First-principles data

| Formula | Symmetry | Case | Method | Density of states N(E) averaged over approximately E_F ± 0.2 eV [states/eV per atom] |
|---|---|---|---|---|
| Ta3WSe8 | Cm | two-dimensional (2D) nanosheet, 2 layers | HSE06+D3(BJ) | 0.324 |
| (001)-oriented Hf4AuS8 surface | F-43m | 5.2 Å film | WC | 0.479 |